DFT results

We ran DFT (r2SCAN) on BaCd(CO3)F2 (#176) and found that its computed energy gap is 4.32 eV.